Calculated properties

an O vacancy with added N near the interface of amorphous Al2O3 on ZnO(11-20), 0.5 Å into the amorphous Al2O3 from interface 1 | r²SCAN (remark: one site in one model; one charge is only metastable; the glass itself may hold the carrier; includes a wider rearrangement of the stack; the same calculation in HSE06 missed its lab check) | thermodynamic charge-state transition energy (+2/+1) from the valence band top of ZnO 0.02 eV
the first intermediate in the aqueous cleavage of the Hf-N bond of Hf(NH2)3-NHHf(NH2)3 (a cluster model of a nitrogen-rich nitride of Hf) by F⁻, 3 further explicit waters, etchant at 1 mol/L, a path on which the metal first binds the new group; at this point: with the bond whole and a new group other than water on the metal | B3LYP-D4/C-PCM | interatomic distance r(Hf-N) for the bond to the departing group 2.290 Å
cubic Rh (metallic rhodium) in Fm-3m, freestanding 1.14-nm-thick (100)-oriented thin film, 6 atomic layers thick, top surface covered by an ordered chlorine overlayer at 6.9 atoms nm⁻², T = 300 K, current ∥ [011] | RPBE on rescaled r2SCAN geometries (remark: not checked against measurements; functionals differ widely on its moments) | Sharvin conductance per unit width 19.5 G₀/nm | Sharvin conductance per unit area 1.31 ×10¹⁵ S/m² | conductance per unit cross section relative to bulk in the ballistic limit 0.579 | bulk-normalized conductivity (CRTA, same τ as bulk) 0.380 | ballistic conductance ratio G/G_clean (same crystallographic direction) 0.727
reaction TiCl4* → TiCl3* + Cl* on Al-terminated γ-TiAl(110) precovered with 3.7 CH3CH(CH2)CH3 per nm², 1.37 nm² surface supercell | harmonic transition-state theory on optB88-vdW//rev-vdW-DF2 (remark: the same calculation in rev-vdW-DF2 missed its lab check on clean surfaces' barriers; the barrier may be too high, as the path starts above the reactants' lowest state; the surface itself rearranges; the layer rearranges into a higher form than its reference, and a lower one may exist; may include a further rebuilding of the surface; any barrier to entering the layer is left out; may be too fast, as any rise to the separated fragments isn't counted) | log10 of the reactive sticking coefficient at 300 °C, neglecting site blocking by the layer -0.5
Zn2SnO4 (P4122) with F on 1.56% of the O sites (7.7×10²⁰ cm⁻³), periodic array of neutral dopants, site beside 3 Zn and 1 Sn, at the undoped r2SCAN lattice, site symmetry 1, no spin-orbit coupling | LAK on r2SCAN geometries (remark: the same calculation in HSE06 missed its lab check; another form is close in energy, and other methods may prefer it) | calculated Δ(EC − EV) on doping for the host-like band edges -0.050 eV
P at a Σ = 13 (510)[001] symmetric tilt GB in face-centred cubic Cu, replacing Cu at the most compressed boundary site, coverage of one solute atom per 0.98 nm² | r²SCAN (remark: this method missed its lab check) | solute segregation energy, referenced to a substitutional site in bulk Cu (negative values favour segregation) -0.67 eV
elementary step Al(CH₃)₃* → Al(CH₃)₂* + CH₃* on IrAl(110) (Al/Ir termination) precovered with 2.9 PF₃ per nm², 1.02 nm² surface supercell | harmonic transition-state theory on rev-vdW-DF2 (remark: this method missed its lab check on clean surfaces' barriers; a bond is so stretched that an adsorbate may be little more than its pieces; an adsorbed state may be short-lived; no saddle, as the path falls straight to the products) | log10(k1/s⁻¹), forward step, T = 200 °C 13.0 | log10(k1/s⁻¹), forward step, T = 300 °C 13.1 | log10(k1/s⁻¹), forward step, T = 400 °C 13.1
aqueous Ge-O scission with HF as the etching species (Ge(OH)₃-OSiH₃ cluster for SiGe oxide), 6 additional explicit water molecules, 1 M etchant, associative mechanism | LC-ωPBE-D3(BJ)/SMD//B3LYP-D4 (remark: this method missed its lab check) | overall free-energy barrier ΔG‡ (25 °C, largest climb from the reactants or any earlier minimum) 41.4 kJ mol⁻¹ | common logarithm of the transition-state theory (TST) rate per bond per second in 1 molar etchant at 25 °C 5.5
non-crystalline Ga-Zn oxide of metal composition Ga:Zn = 1:5, O atom (bonded to 4 Zn; 3.01 Å from the defect) at interstitial H (charge -1; as H on metal; nearest metals Zn at 1.6 Å, Zn at 1.7 Å, Zn at 2.5 Å, Zn at 3.0 Å and Ga at 3.0 Å) | r²SCAN (remark: not checked against measurements; a learned potential made the glass; usually not the lowest form at this charge; includes a lasting rearrangement of the glass; without the cell's charged background, about 0.2 eV higher per unit of positive charge; with the core hole its sign may differ) | initial-state O 1s core-level shift (CLS) from the mean O binding energy in the defect-free film -0.04 eV | initial-state O 1s core-level shift (CLS) from the same atom's binding energy in the pristine structure -0.08 eV
SiO2 on Si0.75Ge0.25(001) strained to Si, Si dangling bond (backed by two Si and one Ge, a model of the Pb1 centre) with added NH2 near the interface, 1.0 Å into the Si0.75Ge0.25 from interface 1 | HSE06 (remark: one site in one model; shallow levels aren't counted; a lower structure may be missing; the passivant also bonds to other atoms; its depth differs with its charge) | sole stable charge state within the Si₀.₇₅Ge₀.₂₅ band gap 0.00 e
Si–Si bond-breaking reaction of F⁻ with Si(OH)₃-Si(GeH₃)₃, a cluster model for SiGe, in water, 3 additional explicit water molecules, 1 M etchant, associative mechanism | B3LYP-D4/C-PCM (remark: this method missed its lab check) | increase in Gibbs energy at 25 °C across the pair of points setting the barrier in ωB97M-V 56.2 kJ mol⁻¹
formation of [ReO₃(C₄H₅O₆)(H₂O)] and H₂O from [ReO₃(OH)(H₂O)] and C₄H₆O₆ in aqueous solution, ligand, in any protonation state: L-tartrate | ωB97M-V/SMD//B3LYP-D4 with no outer waters (remark: not checked against measurements, and ωB97M-V/SMD's mean absolute error on binding constants is 9.3 log units) | decimal logarithm of the equilibrium constant K at 25 °C -2.4 | ΔG° of reaction at 25 °C 13.5 kJ mol⁻¹
Al,Gd-codoped polar orthorhombic (Pca2_1) Hf₀.₅Zr₀.₅O₂ with Al on 3.12% and Gd on 3.12% of the cation sites and compensating vacancies on 1.56% of the O sites, 0 GPa, one Hf₁₅Zr₁₅AlGdO₆₃ quasirandom supercell, spatially uniform +P to −P switching, tetragonal pathway | r2SCAN+rVV10 | anion switching displacement relative to the cations (mean) 0.518 Å | effective anion charge averaged over the switching path -1.95 e
reaction Ru(cymene)(tmm)* + O* → Ru(CH2C(CH)CH2)(cymene)* + OH* on Ru(0001) precovered with 7.5 O per nm², 1.59 nm² cell, cymene: p-cymene, tmm: trimethylenemethane | optB88-vdW//rev-vdW-DF2 (remark: the same calculation in rev-vdW-DF2 missed its lab check on clean surfaces' barriers; the clean surface's cell may differ in width) | transition-state destabilisation relative to the clean surface, both energies referenced to the gas (positive = less stable) 0.42 eV
NH2NH adsorbed on Mo(110) precovered with 2.3 acac per nm², 1.75 nm² cell, acac: acetylacetonate | rev-vdW-DF2 (remark: the layer has a lower arrangement that the search missed) | shortest N–Mo bond length between adsorbate and surface 2.14 Å | d(N–H) in the adsorbate 1.03 Å | N–N bond distance in the adsorbate 1.46 Å
Ni substituting for Ti at the coincidence interface of C54 TiSi2(001) with two sheets of graphene, one solute atom per 0.59 nm², matched at 1:4 surface cells, rotated by 0.1°, graphene strained by -2.8% and -3.4%, with a the shortest axis and c the longest | rev-vdW-DF2 (remark: the same calculation in r2SCAN missed its lab check; an idealized interface, with no sites tried inside the graphene; the fracture surfaces are metastable) | solute-induced change in the work of separation per solute atom in the Rice-Wang model, solute on the TiSi₂ side after fracture (negative = embrittling) -0.62 eV
TiN in Fm-3m, P migration by the interstitial mechanism, at rest P takes a site of N and pushes that atom out, under 1 bar each of PH3 and H2, as if the solution stayed dilute and no compound formed | PBEsol + harmonic transition-state theory on rescaled r2SCAN geometries and vibrations (remark: not checked against measurements; the small cell strains the interstitial, raising its energy; the small cell strains the saddle, raising its energy; a lower path may have been missed) | log10 permeability in atoms/(m·s) at 100 °C -110.4 | log10 permeability in atoms/(m·s) at 400 °C -50.8 | log10 permeability in atoms/(m·s) at 800 °C -23.1
polar orthorhombic (Pca21) ZrO2 with Mg on 6.25% of the cation sites and compensating vacancies on 3.12% of the O sites, (001) film at 0% biaxial strain, one quasi-random Zr30Mg2O62 cell, uniform polarization reversal with the polar and spacer layers swapping roles | r2SCAN+rVV10 (remark: the polar phase is strongly distorted) | transition-state volume per cation 33.79 Å^3 | calculated Eg (at the transition state) 4.14 eV
gaseous S(O)H2, name: dihydridooxosulfur | binary-encounter-Bethe (BEB) theory on G0W0 levels//ωB97X-D3(BJ) (remark: not checked against measurements) | electron-impact TICS at 100 eV 5.73 Å² | electron-impact TICS at 200 eV 4.65 Å² | electron-impact TICS at 500 eV 2.77 Å² | electron-impact TICS at 1000 eV 1.69 Å²
cubic C (carbon) in Fd-3m, point defect Hg_C, charge -1, spin 1/2, about C3v symmetry, nucleus: C with 4 C at 1.52 to 1.55 Å, 2.28 Å from the atom with the most spin, mean of 3 alike | r2SCAN on HSE06 geometries (remark: in a test radical the isotropic part was over 25% off the all-electron value) | carbon-13 contact hyperfine coupling 35.8 MHz | ¹³C anisotropic hyperfine parameter b (A∥ = a + 2b) 4.08 MHz
W substituting for Zn, with H added, near the a-Al₂O₃/a-InGaZn₄O₇ interface, z = 2.7 Å into amorphous InGaZn₄O₇, with z = 0 at interface 1 | HISS (remark: one site in one model; one charge is only metastable; includes a wider rearrangement of the stack; an unsure charge correction; not checked against measurements) | thermodynamic transition level ε(+5/+4) relative to the valence band maximum of amorphous InGaZn₄O₇ 5.06 eV
reactant complex (RC) of the silylation MoCl₄(g) + Si₂Cl₆(g) → Mo(SiCl₃)Cl₃(g) + SiCl₄(g), 2S+1 = 3 | ωB97M-V//ωB97X-D3(BJ) (remark: not checked against measurements) | enthalpy at 298 K with respect to the infinitely separated reactants -10.9 kJ mol⁻¹
H₃O⁺-assisted cleavage of the Si–N bond of Si(NHSiH₃)₂F-NHSiH₃ (a Si3N4 model cluster) by H₃PO₄ in water, reactants plus 3 explicit H2O, preformed etchant complex conc. 1 M, associative mechanism | ωB97M-V/C-PCM//B3LYP-D4 (remark: this method missed its lab check) | ΔG(separated reactants → reactant complex) at 25 °C 21.8 kJ mol⁻¹ | ΔG_TS1 relative to the sum of the isolated reactants (Si–O bond making, T = 25 °C) 38.5 kJ mol⁻¹ | Gibbs free energy of the intermediate (adduct) relative to the separated reactants at 25 °C 8.7 kJ mol⁻¹ | Gibbs free energy change ΔG on going from the separated reactants to the second TS (Si–N scission) at 25 °C 23.3 kJ mol⁻¹
a-InGaZnO (In:Ga:Zn = 1:4:1), O atom (bonded to 2 Ga and 1 Zn; 1.67 Å from the defect) at an O vacancy (charge +2; the missing O was bonded to 2 Ga and 1 Zn; nearest metals Ga at 1.9 Å, Zn at 2.1 Å, Ga at 2.6 Å, Ga at 3.4 Å and Ga at 3.4 Å) | r²SCAN (remark: not checked against measurements; a learned potential made the glass; includes a lasting rearrangement of the glass; without the cell's charged background, about 0.2 eV higher per unit of positive charge; with the core hole its sign may differ) | initial-state O 1s core-level shift (CLS) from the mean O binding energy in the defect-free film 0.68 eV | initial-state O 1s core-level shift (CLS) from the same atom's binding energy in the pristine structure 0.49 eV
β-trisilicon tetranitride, nearest-neighbor C_N–Si_N pair, charge +1, spin 1/2, on the N site with 3 Si at a mean 1.73 Å and the N site with 3 Si at a mean 1.73 Å, about C1 symmetry, nucleus: N with 3 Si at 1.69 to 1.75 Å, 3.04 Å from the atom with the most spin | r2SCAN on HSE06 geometries (remark: this charge is never the stable one; in a test radical the isotropic part was over 25% off the all-electron value) | ¹⁴N Fermi contact hyperfine constant 20.4 MHz | axial part b of the ¹⁴N hyperfine interaction (A∥ = a_iso + 2b) 5.07 MHz
reactant complex of the gas-phase abstraction Mo(N(CH₃)₂)4 + CH₃ → Mo(CH₃NCH₂)(N(CH₃)₂)3 + CH₄, S = 1/2 | PBE0-D3(BJ)//ωB97X-D3(BJ) (remark: not checked against measurements) | enthalpy at 298 K with respect to the infinitely separated reactants -106.7 kJ mol⁻¹
the reaction Zr(MeCp)2(CH3)* → Zr(MeCp)(CH3)* + (MeCp)* on Si-terminated ZrSi2(021) (axes c < a < b) | rev-vdW-DF2 (remark: this method missed its lab check; DFT didn't follow the whole path; further bonds break past the saddle) | activation barrier relative to the adsorbed reactant 0.94 eV
second transition state of the wet acid etch step breaking the Si-N bond of the silicon nitride cluster SiF₃-NHSi(OH)₃ with H₃O⁺ in water, 3 further explicit waters, etchant at 1 mol/L, associative path; at this point: H transfer | ωB97M-V/SMD//B3LYP-D4 | Wiberg bond index (WBI) for the Si-N bond to the departing group 0.76 | intrinsic atomic orbital (IAO) charge on the Si center 1.99 e | IAO charge on the leaving N -1.22 e
wurtzite aluminium nitride in P6₃mc, nearest-neighbor Hf_Al–Zn_Al pair, charge -1, spin 1/2, about Cs symmetry, nucleus: Zn with 4 N at 2.00 to 2.05 Å, part of the defect, 3.05 Å from the atom with the most spin | DD-PBE0 on HSE06 geometries | Voronoi spin population of the atom 0.000 electrons
bare Ni(111), ordered monolayer of the amine C10H6F17N (R-NH2 → RNH2*, R = 1H,1H,2H,2H-perfluorodecyl), 2.4 molecules per nm², 1 per cell | BEEF-vdW on rev-vdW-DF2 geometries (remark: not checked against measurements) | reaction energy per molecule relative to the uncoated surface and gas-phase molecules (negative = favorable) -1.57 eV | work function Φ of the uncoated substrate 5.27 eV
hydroxyl-covered monoclinic HfO₂(001) with 7.6 bridged OH groups per nm², band of the Hf-O stretch of O bonded to two Hf (mixed with the antisymmetric Hf-O stretch of O bonded to three Hf; skeletal bend at Hf bonded to Cl and four O; one mode per cell) at the reacting site after the step O-H* + (O)2HfCl2* → (O)3HfCl* + HCl (earlier: HfCl4 binds at O-H and loses Cl as HCl, then the grafted group loses Cl as HCl to another O-H; one surface proton had also moved), 1.1 nm² supercell | rev-vdW-DF2 (remark: not checked against measurements; the product may have lower forms; less sure, as it couples to atoms that were held) | infrared intensity per cell for polarization perpendicular to the surface 9.4 km/mol
TaF(ads) on TaSi₂(10-12) (Si-term., 2.6 SiCl/nm² preadsorbed), 1.53 nm² surface supercell | rev-vdW-DF2 (remark: this method missed its lab check on clean surfaces) | formation energy (reference species: Ta(s), HF(g), H₂(g)) -2.08 eV | coverage-induced change in adsorption energy from the clean surface (positive if weaker) -0.46 eV